4H-SiC, B interstitial defect (Bᵢ), 4H polytype, charge +3, no free-carrier scattering, averaged over directions
functional: HSE06 (partly with r2SCAN force constants) + T-matrix and Boltzmann transport
remark: the same calculation in r2SCAN missed its lab check on dopants that give free carriers; the defect's scattering is probably a little low; from a small supercell, whose images affect the defect strongly
threshold defect concentration (10% decrease in lattice thermal conductivity κ_lat, 300 K): 1.7e+19 per cm³
threshold defect concentration (50% decrease in lattice thermal conductivity κ_lat, 300 K): 5.5e+20 per cm³

GaInZnO₄ (space group R3m, no. 160), substitutional Sc on the Ga site (ScGa), ordered model, neutral, averaged over directions
functional: HSE06 (partly with r2SCAN force constants) + T-matrix and Boltzmann transport
remark: the same calculation in r2SCAN missed its lab check; the real, disordered material conducts heat much less well
threshold defect concentration (10% decrease in lattice thermal conductivity κ_lat, 300 K): 5.8e+20 per cm³

zinc-blende AlAs (space group F-43m, no. 216), B interstitial defect (Bᵢ), charge +1, no free-carrier scattering
functional: r2SCAN + T-matrix and Boltzmann transport
remark: this method missed its lab check on dopants that give free carriers; the defect's scattering is probably a little low
threshold defect concentration (10% decrease in lattice thermal conductivity κ_lat, 300 K): 2e+18 per cm³
threshold defect concentration (50% decrease in lattice thermal conductivity κ_lat, 300 K): 3.3e+19 per cm³

beta-Ga₂O₃, substitutional In on the Ga site (InGa), octahedral Ga site, neutral, averaged over directions
functional: PBEsol (partly with r2SCAN force constants) + T-matrix and Boltzmann transport
remark: the same calculation in r2SCAN missed its lab check
threshold defect concentration (10% decrease in lattice thermal conductivity κ_lat, 300 K): 1.1e+20 per cm³

cubic BAs, substitutional N on the As site (NAs), charge -1, 1 unpaired electron, N relaxed off the site, no free-carrier scattering
functional: r2SCAN + T-matrix and Boltzmann transport
remark: this method missed its lab check on dopants that give free carriers; leaves out scattering by the defect's spin or reorientation
threshold defect concentration (10% decrease in lattice thermal conductivity κ_lat, 300 K): 5.1e+17 per cm³
threshold defect concentration (50% decrease in lattice thermal conductivity κ_lat, 300 K): 5.2e+18 per cm³

zinc-blende Ge₀.₅Si₀.₅, substitutional W on the Si site (WSi), ordered model, neutral, 2 unpaired electrons
functional: HSE06 (partly with r2SCAN force constants) + T-matrix and Boltzmann transport
remark: the same calculation in r2SCAN missed its lab check; leaves out scattering by the defect's spin or reorientation; from a small supercell, whose images affect the defect strongly; the real, disordered material conducts heat much less well
threshold defect concentration (10% decrease in lattice thermal conductivity κ_lat, 300 K): 7.5e+17 per cm³
threshold defect concentration (50% decrease in lattice thermal conductivity κ_lat, 300 K): 2.1e+19 per cm³

cubic diamond (C), substitutional Si dopant (SiC), neutral
functional: HSE06 (partly with r2SCAN force constants) + T-matrix and Boltzmann transport
remark: the same calculation in r2SCAN missed its lab check
threshold defect concentration (10% decrease in lattice thermal conductivity κ_lat, 300 K): 2.5e+18 per cm³
threshold defect concentration (50% decrease in lattice thermal conductivity κ_lat, 300 K): 4.8e+19 per cm³

c-In₂O₃, Cu interstitial defect (Cuᵢ), charge +1, no free-carrier scattering
functional: r2SCAN + T-matrix and Boltzmann transport
remark: this method missed its lab check on dopants that give free carriers; the defect's scattering is probably a little low; rough, as an atom is too loosely held to be harmonic
threshold defect concentration (10% decrease in lattice thermal conductivity κ_lat, 300 K): 5.5e+18 per cm³
threshold defect concentration (50% decrease in lattice thermal conductivity κ_lat, 300 K): 1.4e+20 per cm³

2H-AlN, substitutional Mn on the Al site (MnAl), charge +2, 2 unpaired electrons, no free-carrier scattering, averaged over directions
functional: PBEsol (partly with r2SCAN force constants) + T-matrix and Boltzmann transport
remark: the same calculation in r2SCAN missed its lab check on dopants that give free carriers; the defect's scattering is probably a little low; leaves out scattering by the defect's spin or reorientation
threshold defect concentration (10% decrease in lattice thermal conductivity κ_lat, 300 K): 9.4e+18 per cm³
threshold defect concentration (50% decrease in lattice thermal conductivity κ_lat, 300 K): 1.3e+20 per cm³

rutile SnO₂, substitutional Y on the Sn site (YSn), charge -1, no free-carrier scattering, averaged over directions
functional: HSE06 (partly with r2SCAN force constants) + T-matrix and Boltzmann transport
remark: the same calculation in r2SCAN missed its lab check on dopants that give free carriers; the defect's scattering is probably a little low
threshold defect concentration (10% decrease in lattice thermal conductivity κ_lat, 300 K): 6.5e+19 per cm³

zinc-blende AlP (space group F-43m), Mo on Al's site, charge +1, 2 unpaired electrons, no free-carrier scattering
functional: r2SCAN + T-matrix and Boltzmann transport
remark: this method missed its lab check on dopants that give free carriers; the defect's scattering is probably a little low; leaves out scattering by the defect's spin or reorientation
threshold defect concentration (10% decrease in lattice thermal conductivity κ_lat, 300 K): 4.9e+18 per cm³
threshold defect concentration (50% decrease in lattice thermal conductivity κ_lat, 300 K): 7.7e+19 per cm³

zinc-blende GaAs (space group F-43m, no. 216), substitutional H on the As site (HAs), neutral, H relaxed off the site, like an interstitial beside a vacancy
functional: HSE06 (partly with r2SCAN force constants) + T-matrix and Boltzmann transport
remark: the same calculation in r2SCAN missed its lab check; from a small supercell, whose images affect the defect strongly; rough, as an atom is too loosely held to be harmonic
threshold defect concentration (10% decrease in lattice thermal conductivity κ_lat, 300 K): 1.8e+18 per cm³
threshold defect concentration (50% decrease in lattice thermal conductivity κ_lat, 300 K): 2.9e+19 per cm³

argutite (GeO₂), germanium vacancies, charge -4, no free-carrier scattering, averaged over directions
functional: HSE06 (partly with r2SCAN force constants) + T-matrix and Boltzmann transport
remark: the same calculation in r2SCAN missed its lab check on dopants that give free carriers; the defect's scattering is probably a little low; the change in the bonds probably reaches beyond the atoms calculated; a lower structure may have been missed; this charge state may not be the stable one
threshold defect concentration (10% decrease in lattice thermal conductivity κ_lat, 300 K): 1.6e+19 per cm³
threshold defect concentration (50% decrease in lattice thermal conductivity κ_lat, 300 K): 2.3e+20 per cm³

B1 MgO, As interstitial defect (Asᵢ), charge +3, no free-carrier scattering
functional: r2SCAN + T-matrix and Boltzmann transport
remark: this method missed its lab check on dopants that give free carriers; the defect's scattering is probably a little low
threshold defect concentration (10% decrease in lattice thermal conductivity κ_lat, 300 K): 9.8e+18 per cm³
threshold defect concentration (50% decrease in lattice thermal conductivity κ_lat, 300 K): 1.2e+20 per cm³

monoclinic HfO₂ (space group P2₁/c, no. 14), hafnium vacancies, charge -4, no free-carrier scattering, averaged over directions
functional: HSE06 (partly with r2SCAN force constants) + T-matrix and Boltzmann transport
remark: the same calculation in r2SCAN missed its lab check on dopants that give free carriers; the defect's scattering is probably a little low; the change in the bonds probably reaches beyond the atoms calculated; the host's anharmonic force constants fit less well than usual; a lower structure may have been missed; this charge state may not be the stable one
threshold defect concentration (10% decrease in lattice thermal conductivity κ_lat, 300 K): 1.6e+19 per cm³
threshold defect concentration (50% decrease in lattice thermal conductivity κ_lat, 300 K): 2.3e+20 per cm³

sapphire (Al₂O₃), As interstitial defect (Asᵢ), charge +3, no free-carrier scattering, averaged over directions
functional: HSE06 (partly with r2SCAN force constants) + T-matrix and Boltzmann transport
remark: the same calculation in r2SCAN missed its lab check on dopants that give free carriers; the defect's scattering is probably a little low
threshold defect concentration (10% decrease in lattice thermal conductivity κ_lat, 300 K): 1.6e+19 per cm³
threshold defect concentration (50% decrease in lattice thermal conductivity κ_lat, 300 K): 2.6e+20 per cm³

wurtzite ZnO (space group P63mc), vacancy on O's site, neutral, averaged over directions
functional: PBEsol (partly with r2SCAN force constants) + T-matrix and Boltzmann transport
remark: the same calculation in r2SCAN missed its lab check; a lower structure may have been missed; this charge state may not be the stable one
threshold defect concentration (10% decrease in lattice thermal conductivity κ_lat, 300 K): 1.9e+19 per cm³
threshold defect concentration (50% decrease in lattice thermal conductivity κ_lat, 300 K): 3.2e+20 per cm³

zinc-blende GaSb (space group F-43m), Sn on Ga's site, charge +1, no free-carrier scattering
functional: HSE06 (partly with r2SCAN force constants) + T-matrix and Boltzmann transport
remark: the same calculation in r2SCAN missed its lab check on dopants that give free carriers; the defect's scattering is probably a little low
threshold defect concentration (10% decrease in lattice thermal conductivity κ_lat, 300 K): 3.9e+19 per cm³
threshold defect concentration (50% decrease in lattice thermal conductivity κ_lat, 300 K): 6e+20 per cm³

monoclinic ZrO₂ (space group P2₁/c, no. 14), zirconium vacancies, charge -4, no free-carrier scattering, averaged over directions
functional: PBEsol (partly with r2SCAN force constants) + T-matrix and Boltzmann transport
remark: the same calculation in r2SCAN missed its lab check on dopants that give free carriers; the defect's scattering is probably a little low; the change in the bonds probably reaches beyond the atoms calculated; the host's anharmonic force constants fit less well than usual; a lower structure may have been missed; this charge state may not be the stable one
threshold defect concentration (10% decrease in lattice thermal conductivity κ_lat, 300 K): 1.6e+19 per cm³
threshold defect concentration (50% decrease in lattice thermal conductivity κ_lat, 300 K): 2.4e+20 per cm³

hexagonal GaN, substitutional Al on the Ga site (AlGa), neutral, averaged over directions
functional: r2SCAN + T-matrix and Boltzmann transport
remark: this method missed its lab check
threshold defect concentration (10% decrease in lattice thermal conductivity κ_lat, 300 K): 1.9e+19 per cm³
threshold defect concentration (50% decrease in lattice thermal conductivity κ_lat, 300 K): 4.5e+20 per cm³

diamond cubic Si (space group Fd-3m), Pt on Si's site, charge +1, 1 unpaired electron, no free-carrier scattering
functional: PBEsol (partly with r2SCAN force constants) + T-matrix and Boltzmann transport
remark: the same calculation in r2SCAN missed its lab check on dopants that give free carriers; leaves out scattering by the defect's spin or reorientation; rough, as its electronic state depends on the k-points
threshold defect concentration (10% decrease in lattice thermal conductivity κ_lat, 300 K): 6.5e+17 per cm³
threshold defect concentration (50% decrease in lattice thermal conductivity κ_lat, 300 K): 2.3e+19 per cm³

beta-Si₃N₄, substitutional As on the Si site (AsSi), charge -1, As relaxed off the site, like an interstitial beside a vacancy, no free-carrier scattering, averaged over directions
functional: r2SCAN + T-matrix and Boltzmann transport
remark: this method missed its lab check on dopants that give free carriers; the defect's scattering is probably a little low; may not be converged in the phonon mesh; this method makes the pure crystal's conductivity far too high; a defect's relative effect may be much too large
threshold defect concentration (10% decrease in lattice thermal conductivity κ_lat, 300 K): 3.8e+18 per cm³
threshold defect concentration (50% decrease in lattice thermal conductivity κ_lat, 300 K): 5.6e+19 per cm³

bromellite (BeO), beryllium vacancies, charge -2, no free-carrier scattering, averaged over directions
functional: HSE06 (partly with r2SCAN force constants) + T-matrix and Boltzmann transport
remark: the same calculation in r2SCAN missed its lab check on dopants that give free carriers; the defect's scattering is probably a little low; a lower structure may have been missed; this charge state may not be the stable one
threshold defect concentration (10% decrease in lattice thermal conductivity κ_lat, 300 K): 8.4e+18 per cm³
threshold defect concentration (50% decrease in lattice thermal conductivity κ_lat, 300 K): 1e+20 per cm³

BN (space group F-43m), interstitial P, charge +1, no free-carrier scattering
functional: HSE06 (partly with r2SCAN force constants) + T-matrix and Boltzmann transport
remark: the same calculation in r2SCAN missed its lab check on dopants that give free carriers; the defect's scattering is probably a little low
threshold defect concentration (10% decrease in lattice thermal conductivity κ_lat, 300 K): 2.3e+18 per cm³
threshold defect concentration (50% decrease in lattice thermal conductivity κ_lat, 300 K): 3e+19 per cm³

zinc-blende GaP (space group F-43m, no. 216), substitutional Sn on the Ga site (SnGa), charge +1, no free-carrier scattering
functional: r2SCAN + T-matrix and Boltzmann transport
remark: this method missed its lab check on dopants that give free carriers; the defect's scattering is probably a little low
threshold defect concentration (10% decrease in lattice thermal conductivity κ_lat, 300 K): 8.7e+18 per cm³
threshold defect concentration (50% decrease in lattice thermal conductivity κ_lat, 300 K): 1.5e+20 per cm³

zinc-blende InP, Li interstitial defect (Liᵢ), charge +1, no free-carrier scattering
functional: r2SCAN + T-matrix and Boltzmann transport
remark: this method missed its lab check on dopants that give free carriers; the defect's scattering is probably a little low
threshold defect concentration (10% decrease in lattice thermal conductivity κ_lat, 300 K): 1.7e+19 per cm³
threshold defect concentration (50% decrease in lattice thermal conductivity κ_lat, 300 K): 2.6e+20 per cm³